crystal & space group & system & method & remark & result \\
\hline
GeO$_{8}$Pb$_{2}$Si & Cmm2 & biaxial ε$_{∥}$ = +0.5%, (010) plane & PET-MAD-S 1.6 (machine-learned potential) & - & atomic volume 11.2 Å^3/atom \\
ScY & P$\bar{6}$m2 & biaxial ε$_{∥}$ = +2.4%, (0001) plane & PBE & - & DOS within ~0.2 eV of E$_{F}$ 1.915 states/eV per atom; average Fermi velocity 2.507 10⁵ m/s; strain-induced change in total energy 9.670 meV per atom; average in-plane normal stress (+ tensile, − compressive) 2.205 GPa \\
Ga$_{2}$SeTe & P6$_{3}$mc & biaxial ε$_{∥}$ = +1.5%, (0001) plane & PBE+D3(BJ) & - & strain perpendicular to the (0001) plane -0.967 % \\
lithium niobite (LiNbO$_{2}$) & - & (0001) in-plane biaxial strain of +3%, no out-of-plane cell relaxation & PBE & doubtful & electron effective mass 0.71 m₀ \\